Simulation summary

| compound | case | functional | remark | result |
|---|---|---|---|---|
| alpha-alumina | vanadium-on-Al substitution, net spin moment: 2 μB for charge 0, 3 μB for charge -1 | r2SCAN meta-GGA | such values missed their lab check | photoluminescence linewidth at 0 K for recombination of a conduction-band electron with the defect in charge state 0 0.76 eV; emission FWHM at 0 K for hole capture in charge state -1 0.75 eV |
| 4H-silicon carbide | As-H pair (As_Si–H_i), at the k site of the Si sublattice, magnetization 1 μB (charge state +1) and 0 μB (charge state 0), metastable geometry in charge state 0 | DD-r²SCAN | one charge is never the lowest (negative U); such values missed their lab check | photoluminescence linewidth at 0 K for recombination of a conduction-band electron with the defect in charge state +1 0.44 eV; emission FWHM at 0 K for hole capture in charge state 0 0.44 eV |